At the DFT (PBEsol) level, GeO2 [Pbca] (on the lattice of TiO2) shows an onset of strong absorption (10 per μm) of 3.508 eV, a reflectance at 589 nm of 16.14 %, a refractive index at 589 nm of 2.326, an extinction coefficient at 589 nm of 0.179, a refractive index at 193 nm of 2.183 and an extinction coefficient at 193 nm of 0.792. When unstrained GeO2 (amorphous) is measured, the refractive index is 1.607 (at 589 nm). According to rVV10, K2TeI6 [R-3] has an elastic constant C33 of 20.70 GPa, an elastic constant C44 of 6.19 GPa and a Poisson's ratio (Hill average) of 0.387. According to DFT-LDA, orthorhombic NiTe2 [Cmcm] (remark: doubtful: it includes the strain energy of another functional's geometry) has an energy relative to the R-3m structure of 0.72 meV/atom. According to DFT (r2SCAN), tetragonal Au5Zn4Pb [P4/mmm] (lattice parameters set to Au5Zn4Ge values) has a mean distance to the nearest neighbour of 2.714 Å and a mean distance from the Pb site to its 14 nearest neighbours of 3.202 Å. At the rVV10 level, triclinic C6H6Br2N2O [P-1] (remark: doubtful) shows a hole mass (harmonic mean over directions) of 3.542 m_e. At the HSE06+D3 level, monoclinic Si2HCl5 [P21/c] (+2.4% strain applied along the [001] axis) shows a computed band gap of 6.1 eV. At the hybrid DFT (HSE06) level, orthorhombic ZnNiO2 [Pmmm] shows a volume of 9 Å³/atom. According to PET-OMat-S (machine-learned potential), rhombohedral PdCo2Sn4 [R-3m] (remark: without LO-TO splitting) has a highest zone-center phonon frequency of 202 cm-1. According to DFT (PBEsol), orthorhombic inverse perovskite Ca3SiO [Pnma] (uniaxially strained by -2.25% along [100], zero transverse strain) has an energy relative to the unstrained cell of 4.686 meV/atom and a uniaxial stress, positive in tension of -3.209 GPa. At the DFT (PBEsol) level, orthorhombic ordered Ti0.25Zr0.75Ni [Pmmm] shows a density of states within about 0.2 eV of the Fermi level of 1.112 states/eV per atom. At the DFT (PBEsol) level, orthorhombic VFeCu4 [Cmmm] (remark: doubtful) shows a volume of 11 Å³/atom. According to HSE12s, cubic ScPtCuSn [F-43m] has a density of states within about 0.2 eV of the Fermi level of 0.225 states/eV per atom and a mean Fermi velocity of 6.228 10⁵ m/s. At the hybrid DFT (HSE06) level, cubic LaO2 [Fm-3m] shows a computed band gap of 0.0 eV. At the LAK level, In5GaNAs5 [Cm] (at 2 GPa) shows a density of states within about 0.4 eV of the Fermi level of 0.077 states/eV per atom. At the WC level, SrHfTeO6 [P312] shows a volume of 15 Å³/atom. According to PET-MAD-S 1.6 (machine-learned potential), tetragonal Nb9AsO25 [P4/n] (-1.5% strain applied along the [110] axis) has a volume of 13 Å³/atom.